| crystal | symmetry | case | theory | result |
|---|---|---|---|---|
| BN | P-6m2, hexagonal | ultrathin sheet, 2 layers | rVV10 | nearest-neighbor distance averaged over all atoms 1.455 angstrom; out-of-plane distance between the outermost atoms 3.346 angstrom; avg. interlayer spacing 3.345 angstrom |
| SnNbVS6 | Cm, monoclinic | ultrathin sheet, 2 layers | PBE+D3(BJ) | nearest-neighbor distance averaged over all atoms 2.425 angstrom; out-of-plane distance between the outermost atoms 8.639 angstrom; avg. interlayer spacing 5.605 angstrom |
| Sb2S3 | C2/m, monoclinic | ultrathin sheet, 1 layer | PBE+D3(BJ) | nearest-neighbor distance averaged over all atoms 2.503 angstrom; out-of-plane distance between the outermost atoms 6.651 angstrom; a-axis lattice constant 3.785 angstrom; cell length b 13.95 angstrom |
| tetragonal TlSe (101) | I4/mcm, tetragonal | 5.4 Å film | r2SCAN meta-GGA | nearest-neighbor distance averaged over all atoms 2.798 angstrom; z_max − z_min of the slab's atomic positions 2.795 angstrom; smallest interatomic separation 2.674 angstrom |
| Pb2Sn2S3O | - | sheet | DFT (PBE) | nearest-neighbor distance averaged over all atoms 2.436 angstrom; out-of-plane distance between the outermost atoms 2.901 angstrom; a-axis lattice constant 6.574 angstrom; cell length b 6.965 angstrom; mean O–neighbor distance (4 nearest neighbors) 2.677 angstrom; mean S–neighbor distance (4 nearest neighbors) 2.783 angstrom |
| KAgBr2 (10-10) | P-3m1, trigonal | 14.7 Å film | r2SCAN meta-GGA | nearest-neighbor distance averaged over all atoms 2.946 angstrom; z_max − z_min of the slab's atomic positions 13.41 angstrom; smallest interatomic separation 2.806 angstrom |
| rhombohedral BiAlO3 | R3c | (11-20) surface, 8.1 Å film | DFT (PBE) | nearest-neighbor distance averaged over all atoms 1.928 angstrom; z_max − z_min of the slab's atomic positions 7.925 angstrom; smallest interatomic separation 1.798 angstrom |
| zinc-blende BP (110) | - | 4.8 Å film | DFT (PBE) | nearest-neighbor distance averaged over all atoms 1.929 angstrom; z_max − z_min of the slab's atomic positions 3.542 angstrom; smallest interatomic separation 1.921 angstrom |
| BaSi2 | - | (11-20) film, about 10 Å thick, with Y for the outermost Ba | DFT (PBEsol) | nearest-neighbor distance averaged over all atoms 2.695 angstrom; out-of-plane distance between the outermost atoms 8.408 angstrom; distance from a substituted site to the nearest host atom in the film 3.251 angstrom |
| AlBNP | P3m1 | (11-20) surface, 6.3 Å film | DFT (PBE) | nearest-neighbor distance averaged over all atoms 1.699 angstrom; z_max − z_min of the slab's atomic positions 5.300 angstrom; smallest interatomic separation 1.417 angstrom |
| β-NaFeO2-type ZnGeN2 (100) | - | 5.5 Å film | DFT (PBE) | nearest-neighbor distance averaged over all atoms 1.818 angstrom; z_max − z_min of the slab's atomic positions 3.914 angstrom; smallest interatomic separation 1.777 angstrom |
| K2S3 (100) | Cmc2_1, orthorhombic | 10.7 Å film | DFT (PBEsol) | nearest-neighbor distance averaged over all atoms 2.493 angstrom; z_max − z_min of the slab's atomic positions 10.32 angstrom; smallest interatomic separation 2.061 angstrom |